formula  space group  functional  result
MoPt2Ge2Si  Pmc21  r2SCAN  interband part of Im ε(ω) at a photon energy of 0.5 eV 20; interband part of Im ε(ω) at a photon energy of 0.75 eV 11; interband part of Im ε(ω) at a photon energy of 1 eV 10; interband part of Im ε(ω) at a photon energy of 1.25 eV 13; interband part of Im ε(ω) at a photon energy of 1.5 eV 19; interband part of Im ε(ω) at a photon energy of 2 eV 19
ScGaSi  C2/m, monoclinic  r2SCAN  interband part of Im ε(ω) at a photon energy of 3 eV 18; interband part of Im ε(ω) at a photon energy of 5 eV 12
Ta$_{4}$RhSi  P4/mcc, tetragonal  r2SCAN  interband part of Im ε(ω) at a photon energy of 0.5 eV 74; interband part of Im ε(ω) at a photon energy of 0.75 eV 53; interband part of Im ε(ω) at a photon energy of 1 eV 40; interband part of Im ε(ω) at a photon energy of 1.25 eV 36; interband part of Im ε(ω) at a photon energy of 1.5 eV 31; interband part of Im ε(ω) at a photon energy of 2 eV 24
Zr$_{3}$NiRh$_{2}$Ga$_{3}$  P-62m, hexagonal  r2SCAN  interband part of Im ε(ω) at a photon energy of 0.5 eV 42; interband part of Im ε(ω) at a photon energy of 0.75 eV 17; interband part of Im ε(ω) at a photon energy of 1 eV 24; interband part of Im ε(ω) at a photon energy of 1.25 eV 32; interband part of Im ε(ω) at a photon energy of 1.5 eV 30; interband part of Im ε(ω) at a photon energy of 2 eV 27
BaRhZnGa  R3m, rhombohedral  r2SCAN  interband part of Im ε(ω) at a photon energy of 3 eV 4.7; interband part of Im ε(ω) at a photon energy of 5 eV 4.3
BaLaSn3  Cmcm  r2SCAN  interband part of Im ε(ω) at a photon energy of 3 eV 13; interband part of Im ε(ω) at a photon energy of 5 eV 7.1
Zr3TaNi2  Fmm2  r2SCAN  interband part of Im ε(ω) at a photon energy of 0.5 eV 121; interband part of Im ε(ω) at a photon energy of 0.75 eV 84; interband part of Im ε(ω) at a photon energy of 1 eV 59; interband part of Im ε(ω) at a photon energy of 1.25 eV 47; interband part of Im ε(ω) at a photon energy of 1.5 eV 34; interband part of Im ε(ω) at a photon energy of 2 eV 24
BaNi2SbAs  I4mm  r2SCAN  interband part of Im ε(ω) at a photon energy of 3 eV 5.2; interband part of Im ε(ω) at a photon energy of 5 eV 6.4
CoNi2Ir  Pmm2  r2SCAN  interband part of Im ε(ω) at a photon energy of 0.5 eV 82; interband part of Im ε(ω) at a photon energy of 0.75 eV 53; interband part of Im ε(ω) at a photon energy of 1 eV 51; interband part of Im ε(ω) at a photon energy of 1.25 eV 48; interband part of Im ε(ω) at a photon energy of 1.5 eV 48; interband part of Im ε(ω) at a photon energy of 2 eV 37
Chevrel-phase NaMo$_{6}$Se$_{8}$  -  r2SCAN  interband part of Im ε(ω) at a photon energy of 0.5 eV 19; interband part of Im ε(ω) at a photon energy of 0.75 eV 12; interband part of Im ε(ω) at a photon energy of 1 eV 6.4; interband part of Im ε(ω) at a photon energy of 1.25 eV 4.5; interband part of Im ε(ω) at a photon energy of 1.5 eV 2.9; interband part of Im ε(ω) at a photon energy of 2 eV 5.5
Y4CSeS2  P2/m  r2SCAN  interband part of Im ε(ω) at a photon energy of 3 eV 3.5; interband part of Im ε(ω) at a photon energy of 5 eV 5.6
NiAgZn$_{2}$  P4/mmm, tetragonal  r2SCAN  interband part of Im ε(ω) at a photon energy of 0.5 eV 21; interband part of Im ε(ω) at a photon energy of 0.75 eV 13; interband part of Im ε(ω) at a photon energy of 1 eV 11; interband part of Im ε(ω) at a photon energy of 1.25 eV 9.7; interband part of Im ε(ω) at a photon energy of 1.5 eV 9.6; interband part of Im ε(ω) at a photon energy of 2 eV 7.9
Ca3AuZn  C2/m  r2SCAN  interband part of Im ε(ω) at a photon energy of 3 eV 2.7; interband part of Im ε(ω) at a photon energy of 5 eV 3.6
Heusler Ni$_{2}$CuSn  -  r2SCAN  interband part of Im ε(ω) at a photon energy of 0.5 eV 4.8; interband part of Im ε(ω) at a photon energy of 0.75 eV 2.9; interband part of Im ε(ω) at a photon energy of 1 eV 7.4; interband part of Im ε(ω) at a photon energy of 1.25 eV 12; interband part of Im ε(ω) at a photon energy of 1.5 eV 9.7; interband part of Im ε(ω) at a photon energy of 2 eV 9.1
YScZn$_{6}$  P4/mmm, tetragonal  r2SCAN  interband part of Im ε(ω) at a photon energy of 3 eV 20; interband part of Im ε(ω) at a photon energy of 5 eV 7.0
Sr3Ca12Mg  P4/mmm  r2SCAN  interband part of Im ε(ω) at a photon energy of 3 eV 2.0; interband part of Im ε(ω) at a photon energy of 5 eV 2.6